At the r2SCAN level, tetragonal GeGa2Se2Te2 (space group I-4m2) shows a ΔH_f of -0.14 eV per atom.
According to PBE, tetragonal InGa5Al2N8 (space group P-42m) (remark: doubtful: it includes the strain energy of another functional's geometry) has a ΔH_f of -0.71 eV per atom.
At the LDA level, trigonal ScGaTe3 (space group P3m1) shows a ΔH_f of -0.50 eV per atom.
At the revPBE+D3(BJ) level, InAlAsBi (space group Pm) shows a ΔH_f of 0.00 eV per atom.
According to PET-MAD-S 1.6 (machine-learned potential), a freestanding sheet of PbCl2 has a ΔH_f of -1.34 eV per atom.
At the PBE level, rhombohedral SnSi6Ge7 (space group R3m) (remark: doubtful: it includes the strain energy of another functional's geometry) shows a ΔH_f of 0.08 eV per atom.
According to PBE, Ga6P5As (space group R3) has a ΔH_f of -0.40 eV per atom.
At the LDA level, rhombohedral ordered AlSe0.5S0.5 (space group R3m) shows a ΔH_f of -0.81 eV per atom.
According to vdW-DF-C09, monoclinic Sn3CdSe4 (space group C2/m) has a ΔH_f of -0.48 eV per atom.
At the PBE+D3 level, rhombohedral Na2Li2OSe (space group R3m) (remark: doubtful: it includes the strain energy of another functional's geometry) shows a ΔH_f of -1.22 eV per atom.
At the SevenNet-l3i5 (machine-learned potential) level, trigonal In3P2As (space group P3m1) shows a ΔH_f of -0.23 eV per atom.
At the LDA level, trigonal AlB2As3 (space group P-3m1) (remark: doubtful: it includes the strain energy of another functional's geometry) shows a ΔH_f of 0.21 eV per atom.
According to PBE, orthorhombic TiNbSe4 (space group Cmmm) has a ΔH_f of -0.86 eV per atom.
At the PBE level, LaAg2Al3 (space group P6/mmm) (remark: doubtful: it includes the strain energy of another functional's geometry) shows a ΔH_f of -0.39 eV per atom.
At the PET-MAD-S 1.6 (machine-learned potential) level, 4Hc-TaSe2 (space group P63mc) (remark: doubtful: it includes the strain energy of another functional's geometry) shows a ΔH_f of -0.93 eV per atom.
At the r2SCAN level, monoclinic Ta3Mo2CrN6 (space group C2/m) (remark: doubtful: it includes the strain energy of another functional's geometry) shows a ΔH_f of -0.81 eV per atom.
According to MACE-MPA-0 (machine-learned potential), antiperovskite La3InC has a ΔH_f of -0.37 eV per atom.
According to MACE-MPA-0 (machine-learned potential), monoclinic CdMn2ZnS4 (space group Pm) (remark: not the ground state) has a ΔH_f of -0.64 eV per atom.
According to MACE-MPA-0 (machine-learned potential), tetragonal HfZrGe2O8 (space group I-4m2) has a ΔH_f of -2.71 eV per atom.
According to PBEsol, tetragonal BaMgSi (space group P4/nmm) has a ΔH_f of -0.44 eV per atom.
According to PET-OMAD-S (machine-learned potential), orthorhombic BaZrTe3 (space group Pnma) has a ΔH_f of -1.22 eV per atom.
According to MACE-MPA-0 (machine-learned potential), rock-salt PbSe (space group Fm-3m) (started as R3m) (remark: doubtful: it includes the strain energy of another functional's geometry) has a ΔH_f of -0.57 eV per atom. Measurements on PbSe (Fm-3m) find a formation enthalpy of -98.5 kJ/mol (298.15 K).
According to SevenNet-l3i5 (machine-learned potential), tetragonal Y2TiAlO6 (space group P4/mmm) has a ΔH_f of -3.05 eV per atom.
According to PET-OMat-S (machine-learned potential), HfTi3C3N (space group R3m) has a ΔH_f of -1.14 eV per atom.